crystal  space group  system  method  remark  ¹⁷O nuclear quadrupole coupling e²Qq/h [MHz]
baddeleyite-type HfO2  -  Ca_Hf-Ta_Hf complex, charge -2, spin 1/2, about C1 symmetry, nucleus: O with 1 Hf at 1.98 Å, 1 Ta at 1.99 Å and 1 Ca at 2.33 Å, 1.99 Å from the atom with the most spin  r²SCAN on HSE06 geometries  the sign means little, as η is near 1  -1.75
alpha-Al2O3  R-3c  Co on Al's site, charge -2, spin 1, about C3 symmetry, nucleus: O with 4 Al at 1.81 to 2.08 Å, 4.23 Å from the atom with the most spin, mean of 3 alike  PBEsol on HSE06 geometries  the sign means little, as η is near 1  2.05